DFT results

NaLi2CrF6 (space group R-3) by PBEsol+DMFT => largest long-lived d-shell local moment in the paramagnetic state 2.936 μB, largest unscreened (instantaneous) d-shell local moment 3.018 μB